We ran B2GP-PLYP-D3(BJ)//ωB97X-D3(BJ) on gaseous Cr(CO)4(NCMe) (name: (acetonitrile)tetracarbonylchromium) (remark: not checked against measurements; the double hybrid and the other functionals disagree; a ground state's spin is unsure; spin-contaminated; this method's vertical and adiabatic electronic energies are in an impossible order, so at least one is poor) and found that its first adiabatic ionization energy is 8.17 eV. We ran B2GP-PLYP-D3(BJ)//ωB97X-D3(BJ) on gaseous TeMe(NEt2) (name: (diethylamido)(methyl)tellurium) (remark: not checked against measurements; the ion is at best metastable) and found that its first adiabatic ionization energy is 6.90 eV. When gaseous MoF5(hmds) (name: (bis(trimethylsilyl)amido)pentafluoromolybdenum) is calculated with ωB97M-V//ωB97X-D3(BJ) (remark: not checked against measurements; the ion is at best metastable), the first adiabatic ionization energy is 9.42 eV. We ran CCSD(T)//ωB97X-D3(BJ) on gaseous TeH(NEt2) (name: (diethylamido)hydridotellurium) (remark: not checked against measurements; the ion is at best metastable) and found that its first adiabatic ionization energy is 7.33 eV.